Calculated properties

Compound & Space group & System & Functional & Result \\
\hline
MgZr₄Cu(110) slab & P4/mmm & 8.8 Å film & PBEsol & surface energy 1.71 J/m2 \\
Ru₄RhAl₅ & P4/mmm & - & PBEsol & density of states within about 0.2 eV of the Fermi level 0.668 states/eV per atom; shear modulus (Hill average) 115.6 GPa; Young's modulus (Hill average) 294.7 GPa; elastic constant C11 344.7 GPa; elastic constant C12 156.2 GPa; elastic constant C13 152.8 GPa \\